Computed values

tetragonal VRh8 intermetallic (I4/mmm, No. 139); GGA-PBEsol; elastic constant C33: 442.6 GPa; elastic constant C44: 210.3 GPa; Poisson's ratio (Hill average): 0.258; longitudinal speed of sound in a polycrystal: 6.519 km/s; transverse speed of sound in a polycrystal: 3.722 km/s; elastic Debye temperature: 518.5 K
tetragonal NbRu5NiAl5 intermetallic (I-4m2, No. 119); HSE06; elastic constant C33: 396.6 GPa; elastic constant C44: 119.0 GPa; Poisson's ratio (Hill average): 0.263; longitudinal speed of sound in a polycrystal: 6.916 km/s; transverse speed of sound in a polycrystal: 3.924 km/s; elastic Debye temperature: 547.6 K
BaYRe4P4 (P4/mmm), at 3 GPa; HSE06; elastic constant C33: 159.1 GPa; elastic constant C44: 48.99 GPa; Poisson's ratio (Hill average): 0.358; longitudinal speed of sound in a polycrystal: 4.332 km/s; transverse speed of sound in a polycrystal: 2.038 km/s; elastic Debye temperature: 261.0 K
NaCrSe2 (P-3m1); LDA; elastic constant C33: 90.84 GPa; elastic constant C44: 29.59 GPa; largest spin moment on one atom: 2.726 μB; magnetocrystalline anisotropy (positive for an easy axis): 0.006 meV/atom; magnetocrystalline anisotropy per volume (positive for an easy axis): 0.052 MJ/m³; orbital moment of the most magnetic element: 0.004 μB [experimental value: NaCrSe2 (R-3m): ordered moment = 2.36 μB (for Cr, powder neutron diffraction)]
YbVO4 (I41/amd); GGA-PBEsol; elastic constant C33: 333.5 GPa; elastic constant C44: 49.38 GPa; Poisson's ratio (Hill average): 0.332; longitudinal speed of sound in a polycrystal: 6.038 km/s; transverse speed of sound in a polycrystal: 3.030 km/s; elastic Debye temperature: 435.0 K
Y2CoIn8 (P4/mmm), on the lattice of Sc2CoIn8; GGA-PBEsol; elastic constant C33: 156.9 GPa; elastic constant C44: 44.13 GPa; Poisson's ratio (Hill average): 0.286; longitudinal speed of sound in a polycrystal: 4.327 km/s; transverse speed of sound in a polycrystal: 2.370 km/s; elastic Debye temperature: 284.9 K
rhombohedral V2WNb2 intermetallic (R-3m, No. 166); HSE06; elastic constant C33: 245.4 GPa; elastic constant C44: 66.48 GPa; Poisson's ratio (Hill average): 0.389; longitudinal speed of sound in a polycrystal: 5.248 km/s; transverse speed of sound in a polycrystal: 2.238 km/s; elastic Debye temperature: 302.2 K
tetragonal Ba2SnBi5 intermetallic (I4mm, No. 107), on the lattice of Ba2AlBi5; r²SCAN; elastic constant C33: 42.68 GPa; elastic constant C44: 17.52 GPa; Poisson's ratio (Hill average): 0.326; longitudinal speed of sound in a polycrystal: 2.564 km/s; transverse speed of sound in a polycrystal: 1.302 km/s; elastic Debye temperature: 133.7 K